Crystal & Space group & System & Functional & Volume [Å³/atom] \\
\hline
Ga5Al3Se6S2 & P3m1 & biaxially strained by -1% in the (0001) plane & SevenNet-0+D3(BJ) (machine-learned potential) & 24 \\
InGaAl2O6 & R3 & +3% uniaxial strain parallel to [11-20] & MACE-MPA-0 (machine-learned potential) & 10 \\